Simulation summary

## Ge1 Mo1 O4 in I41md, point defect Vac(Ge)[0], 24-atom host supercell
DFT-r2SCAN results
mean radial displacement of the defect's first coordination shell (positive outward): 0.206 Å
displacement d_max of the most displaced host atom: 0.320 Å

## Hf4 S6 Se4 Zr1 in P3m1, point defect Se(S)[0] (site 1 of 6), 45-atom host supercell
r2SCAN+D3(BJ) results
mean radial displacement of the defect's first coordination shell (positive outward): 0.042 Å
displacement d_max of the most displaced host atom: 0.049 Å

## In6P4AsSb in C2, neutral P vacancy (site 4 of 4), 36-atom cell
DFT-r2SCAN results
mean radial displacement of the defect's first coordination shell (positive outward): -0.166 Å
displacement d_max of the most displaced host atom: 0.513 Å

## AgSn4Sb5 (silver tin antimonide) in I4/mmm, point defect Ag(Sn)[0] (site 1 of 2), 50-atom host supercell
DFT-r2SCAN results
remark: doubtful: the cells may differ in a second way, such as a distortion that only some of them made, so their differences needn't come from the stated change
mean radial displacement of the defect's first coordination shell (positive outward): -0.141 Å
displacement d_max of the most displaced host atom: 0.551 Å